{"formula": "BiAl2BO6", "sg": "C2", "xc": "DFT (LDA)", "remark": "doubtful: it includes the strain energy of another functional's geometry", "energy of mixing from BiB3O6 and BiAl3O6 in the C2 structure [meV/atom]": 3.259}